DFT results

- CrLiMo2O8 [P-1]: r²SCAN+U Li root mean square displacement (1D RMSD) at 298 K 0.144 Å, Cr root mean square displacement (1D RMSD) at 298 K 0.072 Å, Mo root mean square displacement (1D RMSD) at 298 K 0.084 Å, O root mean square displacement (1D RMSD) at 298 K 0.111 Å
- ordered ZnGe0.5Si0.5As2 [I-4]: r2SCAN u_rms of Zn along c at 298 K 0.105 Å, u_rms of Zn perpendicular to c at 298 K 0.103 Å, u_rms of Ge along c at 298 K 0.083 Å, u_rms of Ge perpendicular to c at 298 K 0.086 Å, u_rms of Si along c at 298 K 0.083 Å, u_rms of Si perpendicular to c at 298 K 0.085 Å